PBE0-D3(BJ)/SMD//B3LYP-D4 predicts that Si–N bond cleavage by HF together with H3O⁺ in the silicon nitride cluster model Si(NH2)F2-N(SiH3)2 in aqueous solution (3 further explicit waters, etchant at 1 mol/L, its parts already together, associative path) (remark: this method missed its lab check) has a Gibbs free energy change for forming the third intermediate (adduct) from the isolated reactants at 25 °C of -71.2 kJ/mol, a relative Gibbs energy of TS4 (hydrogen transfer, 25 °C, separated reactants taken as zero) of -56.7 kJ/mol, a Gibbs free energy change from the separated reactants to the fourth intermediate (an adduct) at 25 °C of -65.3 kJ/mol, a G(TS5, Si–N cleavage) − G(separated reactants) at 25 °C of -40.3 kJ/mol and a ΔG_PC relative to isolated reactants (T = 25 °C) of -72.9 kJ/mol.